First-principles data

Within B2GP-PLYP-D3(BJ)//ωB97X-D3(BJ), the gas-phase dissociation Si(iBu)F2 → Si(iBu)F + F (remark: not checked against measurements) is found to have a dissociation energy at 0 K of 5.20 eV.
Within ωB97M-V//ωB97X-D3(BJ), the gas-phase dissociation Ru(PhEt)(C4H6) → Ru(PhEt) + 1,3-C4H6 (PhEt: ethylbenzene, ligand: butadiene) (remark: not checked against measurements) is found to have a dissociation energy at 0 K of 3.44 eV.
Within CCSD(T)//ωB97X-D3(BJ), the loss of SiH3 from Ga(SiH3)2 to give Ga(SiH3) in the gas phase (remark: not checked against measurements) is found to have a dissociation energy at 0 K of 1.41 eV.
cleavage of the PdCl–O bond in gas-phase PdOCl was studied in PBE0-D3(BJ)//ωB97X-D3(BJ) (remark: not checked against measurements), where its dissociation energy at 0 K equals 2.54 eV.
the gas-phase dissociation GaMe3(NH3) → GaMe3 + NH3 was studied in ωB97M-V//ωB97X-D3(BJ) (remark: not checked against measurements), where its dissociation energy at 0 K equals 0.65 eV.
cleavage of the SeH–F bond in gas-phase SeHF was studied in B2GP-PLYP-D3(BJ)//ωB97X-D3(BJ) (remark: not checked against measurements), where its dissociation energy at 0 K equals 3.20 eV.
Within CCSD(T)//ωB97X-D3(BJ), the gas-phase dissociation AlMeCl → AlMe + Cl (remark: not checked against measurements) is found to have a dissociation energy at 0 K of 3.55 eV.
the gas-phase dissociation GaCl(OMe) → GaCl + OCH3 was studied in r2SCAN-D4//ωB97X-D3(BJ) (remark: not checked against measurements), where its dissociation energy at 0 K equals 1.50 eV.
the gas-phase dissociation ZnEt(NHtBu) → ZnEt + NHtBu was studied in r2SCAN-D4//ωB97X-D3(BJ) (remark: not checked against measurements), where its dissociation energy at 0 K equals 3.11 eV.
Within ωB97M-V//ωB97X-D3(BJ), cleavage of the SnH2(NH2)–H bond in gas-phase SnH3(NH2) (remark: not checked against measurements) is found to have a dissociation energy at 0 K of 3.08 eV.
Within PBE0-D3(BJ)//ωB97X-D3(BJ), cleavage of the CHF2CHF–H bond in gas-phase CH2FCHF2 (parent molecule: 1,1,2-trifluoroethane) (remark: not checked against measurements) is found to have a dissociation energy at 0 K of 4.10 eV.
cleavage of the SnFCl–F bond in gas-phase SnF2Cl was studied in CCSD(T)//ωB97X-D3(BJ) (remark: not checked against measurements), where its dissociation energy at 0 K equals 2.73 eV.
the gas-phase dissociation Cu(NEt2) → Cu + NEt2 was studied in PBE0-D3(BJ)//ωB97X-D3(BJ) (remark: not checked against measurements), where its dissociation energy at 0 K equals 1.80 eV.
the gas-phase dissociation SiH3CH2SiH2Me → SiH3CH2SiHCH3 + H (parent molecule: 1,3-disilabutane) was studied in r2SCAN-D4//ωB97X-D3(BJ) (remark: not checked against measurements), where its dissociation energy at 0 K equals 3.74 eV.
the gas-phase dissociation GaMe3(NCMe) → GaMe3 + MeCN (NCMe: acetonitrile) was studied in B2GP-PLYP-D3(BJ)//ωB97X-D3(BJ) (remark: not checked against measurements), where its dissociation energy at 0 K equals 0.48 eV.
the gas-phase dissociation AlH2(NiPr2) → AlH(NiPr2) + H was studied in r2SCAN-D4//ωB97X-D3(BJ) (remark: not checked against measurements), where its dissociation energy at 0 K equals 3.44 eV.